DFT results

* tetragonal Mg2YSnN [P4/mmm], neutral antisite tin on the yttrium sublattice (SnY), 30-atom supercell: r2SCAN mean density of states in a window of roughly ±0.4 eV centred on E_F 0.142 states/eV per atom
* trigonal ScPdP [P31m], palladium-site silver (AgPd), 1 of 9 replaced: r2SCAN (remark: doubtful: the average over energy may be far from the value at the Fermi level itself, and can even change the other way) mean density of states in a window of roughly ±0.4 eV centred on E_F 0.197 states/eV per atom
* orthorhombic Ti3NbGe8 [C222], niobium-site hafnium (HfNb), 1 of 4 replaced: PBEsol mean density of states in a window of roughly ±0.4 eV centred on E_F 0.321 states/eV per atom
* trigonal TaSn2PtSe8 [P3m1], selenium-site phosphorus (PSe) (site 5 of 8), 1 of 32 replaced: LDA mean density of states in a window of roughly ±0.4 eV centred on E_F 0.287 states/eV per atom
* tetragonal Ti2TaNbN4 [I4/mmm], nitrogen-site carbon (CN) (next to 1 Nb, 1 Ta and 4 Ti), 1 of 20 replaced: r2SCAN+SOC mean density of states in a window of roughly ±0.4 eV centred on E_F 0.412 states/eV per atom
* orthorhombic Fe7PdB4 [Amm2], distant dopant pair: HSEsol mean density of states in a window of roughly ±0.4 eV centred on E_F 0.305 states/eV per atom, spin polarization P close to the Fermi level -23.04 %, M_tot per cell 36.87 μB, maximum local spin moment 2.983 μB
* cubic Sr2InSn [Fm-3m]: r2SCAN+SOC mean density of states in a window of roughly ±0.4 eV centred on E_F 0.553 states/eV per atom
* rhombohedral HfNb3WC5 [R3m], hafnium-site titanium (TiHf), 1 of 4 replaced: r2SCAN (remark: doubtful: the cells may differ in a second way, such as a distortion that only some of them made, so their differences needn't come from the stated change) mean density of states in a window of roughly ±0.4 eV centred on E_F 0.323 states/eV per atom
* cubic MgHfZn2 [Fm-3m], magnesium-site cadmium (CdMg), 1 of 8 replaced: PBEsol mean density of states in a window of roughly ±0.4 eV centred on E_F 0.334 states/eV per atom
* V2NiAu [P4/mmm]: HSE12 mean density of states in a window of roughly ±0.4 eV centred on E_F 0.518 states/eV per atom
* hexagonal MgCr6P4 [P-6m2]: HSE06 mean density of states in a window of roughly ±0.4 eV centred on E_F 0.331 states/eV per atom, spin polarization P close to the Fermi level -2.60 %, maximum local spin moment 1.879 μB
* L21 MnCo2Si: HSE06 mean density of states in a window of roughly ±0.4 eV centred on E_F 0.275 states/eV per atom, spin polarization P close to the Fermi level 26.95 %, maximum local spin moment 3.475 μB [measured: ordered moment = 3.57 μB (Heusler, for Mn)]
* trigonal Ba3InSb2O9 [P-3m1]: HISS mean density of states in a window of roughly ±0.4 eV centred on E_F 0.045 states/eV per atom
* trigonal Pd2CuIn [P3m1], palladium-site lithium (LiPd) (next to 3 In and 9 Pd), dopant: Li, 12.5%: r2SCAN+SOC mean density of states in a window of roughly ±0.4 eV centred on E_F 0.454 states/eV per atom
* HgP2 [P-3m1], neutral Hg vacancy, 27-atom cell: HSE06+D3(BJ) mean density of states in a window of roughly ±0.4 eV centred on E_F 0.017 states/eV per atom
* Ca4InSb [P4/mmm]: r2SCAN-L mean density of states in a window of roughly ±0.4 eV centred on E_F 0.379 states/eV per atom
* CuAl2Se4 [P-42m]: MS-PBEl mean density of states in a window of roughly ±0.4 eV centred on E_F 0.506 states/eV per atom
* Ti3RhIr8 [P2/m]: HSE06 mean density of states in a window of roughly ±0.4 eV centred on E_F 0.549 states/eV per atom
* monoclinic La3Y2Se6 [C2/m], selenium-site tellurium (TeSe) (next to 3 Y), 1 of 18 replaced: r2SCAN+SOC mean density of states in a window of roughly ±0.4 eV centred on E_F 0.332 states/eV per atom
* LaCuZnGa2 [I-4m2], neutral Ga vacancy, 25-atom cell: LDA mean density of states in a window of roughly ±0.4 eV centred on E_F 0.526 states/eV per atom
* Hf2TiInC [P2/m], Cd substituting for In, 1 in 6: HSE06 mean density of states in a window of roughly ±0.4 eV centred on E_F 0.476 states/eV per atom
* Sr3Zn6Ga3Pb2Ge [Fmm2]: r2SCAN mean density of states in a window of roughly ±0.4 eV centred on E_F 0.254 states/eV per atom, mixing enthalpy with respect to I4mm SrZn2GaGe and I4mm SrZn2GaPb 4.371 meV/atom
* Mg4Ag5Bi [P4/mmm], Sn substituting for Bi, 1 in 4: vdW-DF-cx (remark: doubtful) mean density of states in a window of roughly ±0.4 eV centred on E_F 0.270 states/eV per atom
* hexagonal MgY2N [P6_3/mmc], magnesium-site nickel (NiMg), 1 of 8 replaced: r2SCAN mean density of states in a window of roughly ±0.4 eV centred on E_F 0.782 states/eV per atom